Computed values

When ZnIn2GeN4 [I-42m] is calculated with HSE06+D3, the V/N is 13 Å3/atom.

When rhombohedral KHfTe$_{2}$ [R$\bar{3}$m, No. 166] (spin polarization neglected) is calculated with r²SCAN+rVV10, the V/N is 30 Å3/atom.